{"compound": "a single W adatom on Pd(111)", "method": "transition-state theory on r2SCAN+rVV10 with PBEsol's prefactor", "remark": "this method missed its lab check on barriers; the slab's magnetism may be an artefact; only a scale, as the barrier is under 3 kT", "rate per path of hopping in the easiest direction (100 °C) [s⁻¹]": 1.7e+11, "rate per path of hopping in the easiest direction (250 °C) [s⁻¹]": 3.6e+11, "rate per path of hopping in the easiest direction (400 °C) [s⁻¹]": 5.4e+11}